Simulation summary

1. Cl5 Cs2 O1 W1 (No. 107): HSE06 calculated E_gap 0.00 eV
2. Cu1 Ir2 Zn5 (No. 139), cell parameters taken from Ni2CuZn5: HSE06 calculated E_gap 0.00 eV